First-principles data

Formula, Space group, System, Theory, Result, observed
grattarolaite (Fe3O3(PO4)), R3m, -, PBE, density 3.97 g/cm³; energy above competing phases -4 meV/atom; cohesive energy 5.21 eV/atom, "density 4.06 g/cm³ (single crystal, 298 K, X-ray diffraction)"
orthorhombic CsCuS, #63, -, r2SCAN+rVV10, density 4.13 g/cm³; energy above competing phases 46 meV/atom; cohesive energy 3.51 eV/atom, -
Li2SrCaH6, P4/mmm, -, r2SCAN+rVV10, density 2.42 g/cm³; energy above competing phases 22 meV/atom, -
orthorhombic Ti3CuN, #63, -, r2SCAN, density 5.63 g/cm³; energy above competing phases -10 meV/atom; cohesive energy 5.49 eV/atom; states at Fermi level 0.74 per eV per atom, -
monoclinic MnVO4, #15, -, r2SCAN+U+rVV10, density 3.94 g/cm³; energy above competing phases 15 meV/atom, -
monoclinic NbF4, #12, no spin, r2SCAN+rVV10, density 4.39 g/cm³; cohesive energy 5.16 eV/atom; states at Fermi level 0.835 per eV per atom, "NbF4 (tetragonal, I4/mmm): density 4.13 g/cm³ (X-ray density)"
rhombohedral TbMg7, #166, no spin, PBE, density 2.84 g/cm³; states at Fermi level 0.47 per eV per atom, -
orthorhombic NdAlO2S, #59, -, PBE, density 4.67 g/cm³; energy above competing phases 164 meV/atom, -
Ca3Al2Si2, Immm, -, r2SCAN, density 2.23 g/cm³; energy above competing phases 6 meV/atom; cohesive energy 3.75 eV/atom; states at Fermi level 0.24 per eV per atom, -
orthorhombic SrCaSi, #62, -, LAK, density 2.85 g/cm³; energy above competing phases -21 meV/atom, -
LaMnO3, C2/c, -, r2SCAN+U+rVV10, density 6.71 g/cm³; states at Fermi level 0.05 per eV per atom, LaMnO3 (Pnma): density 6.57 g/cm³
orthorhombic BaCd2Bi2, #62, -, r2SCAN, density 7.66 g/cm³; energy above competing phases 17 meV/atom; cohesive energy 2.29 eV/atom; states at Fermi level 0.006 per eV per atom, -